DFT results

At the DFT-r2SCAN level, Si on La's site next to Sr on La's site in hexagonal La2O3 (P-3m1) (charge 0) shows a net Bader charge of one lanthanum atom located 3.6 Å from the centre of the defect of 2.11 e, a net Bader charge of one oxygen atom located 4.3 Å from the centre of the defect of -1.45 e, a 2-atom average of the O net atomic charge (Bader) at 4.4 Å from the defect center of -1.40 e, a net Bader charge of one oxygen atom located 4.8 Å from the centre of the defect of -1.37 e, a 2-atom average of the La net atomic charge (Bader) at 5.0 Å from the defect center of 2.08 e and a net Bader charge of one oxygen atom located 5.3 Å from the centre of the defect of -1.40 e.
According to r²SCAN (VASP), La on Au's site at the coherent twin boundary on (111) in Au (Fm-3m) has a lanthanum Bader net charge at the nearest site to the fault plane of 1.7 e, a minimum La–Au separation for the site nearest the fault plane of 3.018 angstrom, an off-center displacement of La at the site closest to the fault plane of 0.00 angstrom, a Bader charge of La far from the fault of 1.6 e, a shortest La–Au bond length far from the fault of 3.001 angstrom and an off-center displacement of La far from the fault of 0.00 angstrom.